When 4H-SiC (P63mc) with Be on 1.56% of the C sites (7.6×10²⁰ cm⁻³) (periodic array of neutral dopants, site beside 4 Si (quasi-cubic), at the undoped r2SCAN lattice, site symmetry 3m, no spin-orbit coupling) is calculated with LAK on r²SCAN geometries (remark: not checked against measurements; another form is close in energy, and other methods may prefer it; the valence band edge is ill-defined), the computed average majority-spin Be p-level energy in the gap above the valence-band edge is 0.66 eV, the computed bottom of the Be p in-gap level in the majority-spin channel, referenced to the valence band maximum is 0.55 eV, the computed highest energy of the majority-spin Be p-like gap state above the top of the valence band is 0.76 eV, the occupied fraction of the majority-spin Be p-derived defect level in the energy gap is 100 % and the share on Be of the majority-spin Be p level in the gap is 28 %.